Ti7Ni3 (space group P6_3mc) | r2SCAN | density of states within about 0.4 eV of the Fermi level: 1.221 states/eV per atom
Mg5CuZn4 (space group P4/mmm), neutral Cu vacancy, 40-atom cell | HSE06 | density of states within about 0.4 eV of the Fermi level: 0.255 states/eV per atom
LaIn2Sn (space group P4/mmm), silicon dopant on an indium site, 1 in 16 | HSE06 | density of states within about 0.4 eV of the Fermi level: 0.429 states/eV per atom
Hf2Ni2Si3 (space group P2_1/m) | PBEsol | density of states within about 0.4 eV of the Fermi level: 0.418 states/eV per atom
Zr5TiN6 (space group P-3m1), hafnium dopant on a titanium site, 1 in 4 | HSE06 | density of states within about 0.4 eV of the Fermi level: 0.280 states/eV per atom
K2MgCoH6 (space group P-3), neutral native potassium interstitial, 30-atom cell | HSEsol | density of states within about 0.4 eV of the Fermi level: 0.079 states/eV per atom | spin polarisation near the Fermi level: 100 % | net spin moment of the cell: 4 μB | largest spin moment on one atom: 1.028 μB
CuCr2Te4 (space group I4_1/amd), bismuth dopant on a copper site, 1 in 4 | LDA | density of states within about 0.4 eV of the Fermi level: 0.369 states/eV per atom | spin polarisation near the Fermi level: 50.19 % | net spin moment of the cell: 22.45 μB | largest spin moment on one atom: 3.244 μB
PdIn (space group Pm-3m) | LDA | density of states within about 0.4 eV of the Fermi level: 0.336 states/eV per atom
Cr3MnGa2 (space group P4mm) | r2SCAN+rVV10 | density of states within about 0.4 eV of the Fermi level: 0.719 states/eV per atom
Ti2AlSn (space group P4/mmm), neutral interstitial carbon atom, 32-atom cell | r2SCAN-L | density of states within about 0.4 eV of the Fermi level: 0.722 states/eV per atom
Hf3W3C4Si2 (space group P3m1), niobium dopant on a hafnium site (site 2 of 3), 16.7% Nb | AM05 | density of states within about 0.4 eV of the Fermi level: 0.422 states/eV per atom
CaLa3Pt8 (space group R3m) | r2SCAN | density of states within about 0.4 eV of the Fermi level: 0.508 states/eV per atom